[r2SCAN+rVV10] AlGeTe3 (Cmc21, orthorhombic): ΔE_f = -0.22 eV/atom
[DFT-r2SCAN] La2AgSn2 (P4/mbm, tetragonal): avg. Im ε_inter for λ from 800 to 2500 nm = 20
[DFT-r2SCAN] Ca4Cu3Ga (Pmm2, orthorhombic) (remark: metallic, and in good metals electrons carry most of the heat): Pugh's ratio B/G = 2.26, longitudinal wave speed c_L = 4.14 km/s, transverse wave speed c_T = 2.18 km/s, average elastic wave velocity v_m = 2.44 km/s, Debye temp. = 251 K, κ_min = 0.56 W/(m K)
[r2SCAN shifted to the HSE06 gap] FrLuF4 (C2/c, monoclinic): real part of the refractive index at 589 nm with the electric field 57° off the a axis = 1.47, refractive index n_b at 589 nm = 1.48, n(589 nm) at 24° from c = 1.49
[DFT-r2SCAN] Y3NiIr (C2/m, monoclinic): second-order elastic constant C11 = 118 GPa, second-order elastic constant C12 = 66.6 GPa, second-order elastic constant C13 = 53.6 GPa, second-order elastic constant C22 = 103 GPa, second-order elastic constant C23 = 62.7 GPa, second-order elastic constant C33 = 88.7 GPa
[r2SCAN+rVV10 shifted to the HSE06 gap] C10H13Cl3S2Se (P-1, triclinic): n_∞ = 1.88, high-frequency relative permittivity = 3.53, RI at 589 nm = 1.93, long-wavelength Δn = 0.224, Δn at 589 nm = 0.255, V-number = 22
[DFT-r2SCAN] LiLa2Pt4Ge3 (P-4m2, tetragonal): maximum ρλ over the transport axes = 36.2 ×10⁻¹⁶ Ω m²
[r2SCAN+rVV10] RaPb2Se3 (Immm, orthorhombic): ΔE_f = -1.16 eV/atom